Calculated properties

1. Ca2Ni4GaSi3 (P4mm): r2SCAN meta-GGA formation enthalpy -0.60 eV per atom
2. trigonal Sn₂C₃Cl₄ (P3̄m1): r2SCAN+rVV10 formation enthalpy -0.74 eV per atom
3. cubic CsMnMoCl₆ (F4̄3m): GGA-PBE ρ_calc 3.26 g/cm3, decomposition energy ΔEd (compound minus competing phases) 146 meV/atom, cohesion energy 3.31 eV per atom
4. hexagonal TiTaB₄ (P6/mmm): r2SCAN meta-GGA ρ_calc 8.56 g/cm3, decomposition energy ΔEd (compound minus competing phases) 11 meV/atom, cohesion energy 7.16 eV per atom, Fermi-level density of states 0.22 per eV per atom